Calculated properties

Formula & Space group & System & Theory & Remark & Defect formation enthalpy ΔH$_f$ [eV] \\
\hline
orthorhombic ordered Sc$_{0.625}$Al$_{0.375}$N & No. 35 & neutral Sc vacancy defect ($\mathrm{Vac_{Sc}}$) (site 3 of 4), 32-atom cell, from the pure elements & PET-OMat-S (machine-learned potential) & - & 8.8 \\
rhombohedral PbSSeSn & No. 160 & neutral Sn antisite on the Pb site ($\mathrm{Sn_{Pb}}$), 28-atom cell, from the pure elements & DFT (PBEsol) & doubtful & 0.2 \\
rhombohedral AlMo$_2$SnTi$_4$ & No. 166 & neutral Sn antisite on the Mo site ($\mathrm{Sn_{Mo}}$), 32-atom cell, from the pure elements & WC & doubtful: it includes the strain energy of another functional's geometry & -0.1 \\
trigonal Ga$_5$InN$_6$ & No. 156 & neutral Ga vacancy defect ($\mathrm{Vac_{Ga}}$) (site 2 of 5), 36-atom cell, from the pure elements & DFT (PBE) & - & 7.0 \\
triclinic ordered InTe$_{0.5}$Se$_{0.5}$ & No. 1 & neutral Te antisite on the Se site ($\mathrm{Te_{Se}}$) (site 4 of 4), 32-atom cell, from the pure elements & PBE+D3(BJ) & - & 0.4 \\
trigonal PtSeTe & No. 156 & neutral Se antisite on the Pt site ($\mathrm{Se_{Pt}}$), 27-atom cell, from the pure elements & MACE-MPA-0 (machine-learned potential) & doubtful: it relaxed to a cell whose proportions differ from the given one's by over 8% & 1.6 \\
monoclinic ordered Si$_{0.5}$Ge$_{0.5}$ & No. 4 & neutral H at an interstitial site ($\mathrm{H_{i}}$), 32-atom cell, Ge-rich & DFT (PBE) & doubtful & 1.4 \\
trigonal C$_5$Si$_3$Ti$_2$ & No. 156 & neutral Si vacancy defect ($\mathrm{Vac_{Si}}$) (site 1 of 3), 30-atom cell, from the pure elements & r2SCAN meta-GGA & - & 7.2 \\
rhombohedral CNZr$_3$ & No. 161 & neutral N vacancy defect ($\mathrm{Vac_{N}}$), 30-atom cell, from the pure elements & PET-OMAD-S (machine-learned potential) & - & 4.1 \\
SnGe3SSe3 & Pm & neutral S-on-Ge antisite (site 2 of 3), 32-atom cell, from the pure elements & PET-MAD-S 1.6 (machine-learned potential) & doubtful: it includes the strain energy of another functional's geometry & 1.3 \\
MoNiSi & F-43m & neutral Mo-on-Si antisite, 24-atom cell, from the pure elements & DFT (PBEsol) & - & 1.2 \\
hexagonal WSi2 & P6222 & neutral Si vacancy, 27-atom cell, W-rich & DFT (PBEsol) & doubtful: it includes the strain energy of another functional's geometry & 0.9 \\
tetragonal Cl$_4$K$_2$Pt & No. 123 & neutral K vacancy defect ($\mathrm{Vac_{K}}$), 28-atom cell, from the pure elements & MACE-MPA-0 (machine-learned potential) & - & 3.3 \\
AsBrSb$_4$Te$_4$ & - & neutral Te vacancy defect ($\mathrm{Vac_{Te}}$) (site 1 of 4) in a sheet, 20-atom cell, from the pure elements & r2SCAN meta-GGA & doubtful: it includes the strain energy of another functional's geometry & 1.0 \\
monoclinic ordered CdAs$_{0.5}$P$_{1.5}$ & No. 5 & neutral Cd vacancy defect ($\mathrm{Vac_{Cd}}$), 24-atom cell, from the pure elements & vdW-DF-C09 & doubtful: it includes the strain energy of another functional's geometry & 2.4 \\
rhombohedral ordered In$_{1.5}$Ga$_{0.5}$O$_3$ & No. 146 & neutral In vacancy defect ($\mathrm{Vac_{In}}$) (site 3 of 3), 40-atom cell, from the pure elements & DFT (PBE) & - & 8.1 \\
B1 PbS & - & neutral Li at an interstitial site ($\mathrm{Li_{i}}$), 32-atom cell, Pb-rich & DFT (PBE) & doubtful & -0.4 \\
wolframite-type O$_4$ScTa & No. 13 & neutral Ta antisite on the Sc site ($\mathrm{Ta_{Sc}}$), 24-atom cell, from the pure elements & r2SCAN meta-GGA & - & 4.9 \\
Ca6PBiCl6 & P4/mmm & neutral Cl vacancy (site 2 of 3), 28-atom cell, from the pure elements & DFT (PBE) & - & 4.4 \\
Cd3S2Se & P3m1 & neutral S-on-Se antisite, 24-atom cell, from the pure elements & DFT (PBE) & - & -0.1 \\
half-Heusler CoSbZr & No. 216 & neutral H at an interstitial site ($\mathrm{H_{i}}$), 24-atom cell, from the pure elements & SevenNet-0 (machine-learned potential) & - & 0.4 \\
Nb & - & neutral N at an interstitial site ($\mathrm{N_{i}}$), 32-atom cell, from the pure elements & rSCAN & doubtful: it includes the strain energy of another functional's geometry & -3.1 \\
GeAlAsSe & P4/mmm & neutral As-on-Ge antisite, 32-atom cell, from the pure elements & DFT-LDA & doubtful: it includes the strain energy of another functional's geometry & 0.5 \\
tetragonal C$_2$TaTi & No. 123 & neutral Ta antisite on the Ti site ($\mathrm{Ta_{Ti}}$), 32-atom cell, from the pure elements & DFT (PBE) & - & 0.6 \\
monoclinic ordered In$_{0.5}$Al$_{0.25}$Ga$_{0.25}$As$_{0.75}$Sb$_{0.25}$ & No. 6 & neutral In antisite on the Sb site ($\mathrm{In_{Sb}}$), 32-atom cell, from the pure elements & RPBE & doubtful: it includes the strain energy of another functional's geometry & 1.2 \\
cubic GeHf$_3$O$_8$ & No. 215 & neutral F at an interstitial site ($\mathrm{F_{i}}$), 24-atom cell, from the pure elements & DFT (PBE) & - & 0.9 \\
InGaAl2O6 & R3 & neutral Li interstitial, 40-atom cell, from the pure elements & DFT (PBEsol) & - & 0.9 \\
triclinic C$_3$N$_5$Zr$_8$ & No. 1 & neutral C antisite on the N site ($\mathrm{C_{N}}$) (site 5 of 5), 32-atom cell, from the pure elements & PET-OMat-S (machine-learned potential) & - & 1.8 \\
orthorhombic ordered Zr$_{1.5}$Hf$_{1.5}$N$_4$ & No. 44 & neutral Hf interstitial ($\mathrm{Hf_{i}}$), 28-atom cell, from the pure elements & DFT (PBE) & - & 0.9 \\
monoclinic C$_5$Hf$_2$Ta$_3$ & No. 12 & neutral Ta vacancy defect ($\mathrm{Vac_{Ta}}$) (site 2 of 2), 30-atom cell, from the pure elements & DFT (PBEsol) & - & 5.8 \\
monoclinic GeO$_8$Ti$_3$ & No. 8 & neutral O vacancy defect ($\mathrm{Vac_{O}}$) (site 6 of 8), 36-atom cell, from the pure elements & DFT (PBEsol) & doubtful: the cell isn't fully relaxed & 4.9 \\
cubic GaLi & No. 227 & neutral Ga antisite on the Li site ($\mathrm{Ga_{Li}}$), 32-atom cell, Li-rich & rev-vdW-DF2 & doubtful: it includes the strain energy of another functional's geometry & 1.9 \\